DFT results

Calculations on cubic CdF2 (under biaxial strain of +1.5% in the (001) plane) with DFT (PBEsol) yield a density of 6.311 g/cm³, a mean distance to the nearest neighbour of 2.343 Å, a shortest distance from Cd to its first shell of neighbours of 2.343 Å, a longest distance from Cd to its first shell of neighbours of 2.343 Å and a strain normal to the (001) plane of -1.129 %. In experiments on unstrained CdF2 (Fm-3m), the density is 6.39 g/cm³. Calculations on GaAl2N2As (I-4m2) with DFT (PBEsol) yield a density of 4.440 g/cm³, a mean distance to the nearest neighbour of 2.030 Å, a lattice constant a of 3.394 Å, a lattice constant c of 14.71 Å and a mean distance from the N site to its 4 nearest neighbours of 1.978 Å. Calculations on NbMo3N4 (P-6m2) with DFT (r2SCAN) yield a density of 8.888 g/cm³, a mean distance to the nearest neighbour of 2.169 Å, a lattice constant a of 2.872 Å, a lattice constant c of 11.42 Å and a mean distance from the Nb site to its 6 nearest neighbours of 2.194 Å. With DFT (PBEsol), we obtain for VAlN2 (P-4m2) a density of 4.069 g/cm³, a mean distance to the nearest neighbour of 1.908 Å, a lattice constant a of 3.121 Å, a lattice constant c of 4.438 Å and a mean distance from the V site to its 4 nearest neighbours of 1.928 Å. Calculations on ordered Na1.75Li0.25O (P-43m) with DFT (PBEsol) yield a density of 2.381 g/cm³, a mean distance to the nearest neighbour of 2.333 Å, a lattice constant a of 5.448 Å, a mean distance from Li to its 4 nearest neighbours of 2.281 Å and a mean distance from Na to its 4 nearest neighbours of 2.371 Å. Calculations on Si-I with DFT (r2SCAN) yield a density of 2.318 g/cm³, a mean distance to the nearest neighbour of 2.356 Å, a lattice constant a of 5.440 Å and a shortest distance from Si to another atom of 2.356 Å. Experiment gives it a density of 2.33 g/cm³ (bulk) and a = 5.431 Å (crystalline). Calculations on Cu3Al2RhO6 (C2/m) with DFT (PBEsol) yield a density of 5.903 g/cm³, a mean distance to the nearest neighbour of 1.871 Å, a lattice constant a of 5.042 Å, a lattice constant b of 8.735 Å, a lattice constant c of 5.911 Å and a β of the conventional cell of 106.6 °. Calculations on ZnTe (F-43m) (-2.4% biaxial strain in the (001) plane) with DFT (PBEsol) yield a density of 5.871 g/cm³, a mean distance to the nearest neighbour of 2.609 Å, a shortest distance from Te to its first shell of neighbours of 2.609 Å, a longest distance from Te to its first shell of neighbours of 2.609 Å and a strain normal to the (001) plane of 2.760 %. As measured, unstrained ZnTe (zincblende, F-43m) has a density of 5.636 g/cm³.